DFT results

anti-Ruddlesden–Popper Ca4As2O [I4/mmm, #139], -0.75% (100) biaxial strain / GGA-PBEsol / V/N: 21.9 Å³/atom
InScGe2O7 [C2, #5], ordered C2 structure with 33% unlike-atom pairs / HSE (remark: doubtful: this method may have relaxed the cell to another structure than the given one) / V/N: 12.7 Å³/atom
PbCdSn2TeSe3 [C2, #5] / MACE-MPA-0 (machine-learned potential) / V/N: 28.6 Å³/atom
WRu4NiAl2 [R-3m, #166], +2.4% (10-10) biaxial strain / PET-OMAD-S (machine-learned potential) / V/N: 13.7 Å³/atom